DFT results

Within r2SCAN, GaTi$_{2}$Hf (P4/mmm, #123) is found to have a ρ × λ (worst axis) of 20.5 ×10⁻¹⁶ Ω m².
NiAmAtO6 (P312) was studied in r²SCAN+U, where its ρ × λ (worst axis) equals 860 ×10⁻¹⁶ Ω m² and its degree of spin polarization of the current equals 98 %.
Ni$_{4}$La$_{2}$GeP$_{3}$ (P$\bar{4}$m2, #115) was studied in r2SCAN, where its ρ × λ (worst axis) equals 27.5 ×10⁻¹⁶ Ω m².
Pt$_{3}$Ni$_{2}$Ti$_{4}$ (C2/m, #12) was studied in r2SCAN, where its ρ × λ (worst axis) equals 23.3 ×10⁻¹⁶ Ω m².
Within r2SCAN, Pd$_{6}$Mg$_{2}$B (P4/mmm, #123) is found to have a ρ × λ (worst axis) of 20.5 ×10⁻¹⁶ Ω m².
Within r2SCAN, ZnPd$_{9}$Nb$_{2}$ (P4/mmm, #123) is found to have a ρ × λ (worst axis) of 77.4 ×10⁻¹⁶ Ω m².
Within r²SCAN+rVV10, Y$_{4}$Sr$_{3}$Te$_{8}$ (C2/m, #12) is found to have a ρ × λ (worst axis) of 40.0 ×10⁻¹⁶ Ω m².
Within r2SCAN, AuPd$_{2}$Rh (R$\bar{3}$m, #166) is found to have a ρ × λ (worst axis) of 11.3 ×10⁻¹⁶ Ω m² and a degree of spin polarization of the current of 6 %.
Within r2SCAN, Ga$_{8}$CoMg$_{2}$ (P4/mmm, #123) is found to have a ρ × λ (worst axis) of 14.2 ×10⁻¹⁶ Ω m².
Y$_{4}$AsS$_{3}$ (I4/mmm, #139) was studied in r2SCAN, where its ρ × λ (worst axis) equals 15.3 ×10⁻¹⁶ Ω m².
Within r2SCAN, Sc6Hf2Zr (P-6m2) is found to have a ρ × λ (worst axis) of 204 ×10⁻¹⁶ Ω m² and a degree of spin polarization of the current of 10 %.
Within r2SCAN, AuAg (Pmma, #51) is found to have a ρ × λ (worst axis) of 10.6 ×10⁻¹⁶ Ω m².